First-principles data

## CuGaAl (F-43m), neutral Cu-on-Ga antisite, 24-atom cell
DFT-PBEsol results
electronic density of states near the Fermi level (within about 0.4 eV): 0.294 states/eV per atom

## Ge3Bi2Te6 (Cm), substitutional In on the Ge site (site 2 of 3), 1 in 9
rVV10 results
electronic density of states near the Fermi level (within about 0.4 eV): 0.217 states/eV per atom

## TiVO4 (Pmc21)
DFT-PBE results
electronic density of states near the Fermi level (within about 0.4 eV): 0.223 states/eV per atom
electron spin polarization in an energy window around E_F: 76.39 %
largest local magnetic moment (spin contribution): 1.004 μ_B

## Hf3P2 (Pnma), substitutional Nb on the Hf site (site 1 of 3), 1 in 24
DFT-PBE results
electronic density of states near the Fermi level (within about 0.4 eV): 0.452 states/eV per atom

## Ni4Al3Sn (Im-3m), neutral Al on the Ni site, 32-atom cell
DFT (r2SCAN) results
electronic density of states near the Fermi level (within about 0.4 eV): 0.287 states/eV per atom

## ordered Hf0.6Zr0.4N (R-3m)
LAK results
electronic density of states near the Fermi level (within about 0.4 eV): 0.311 states/eV per atom

## bct Sn (I4/mmm), Pb substituting for Sn, 6.25% Pb
r2SCAN+rVV10 results
remark: doubtful
electronic density of states near the Fermi level (within about 0.4 eV): 0.479 states/eV per atom

## La3In4Ge (I4/mcm)
revPBE results
electronic density of states near the Fermi level (within about 0.4 eV): 0.632 states/eV per atom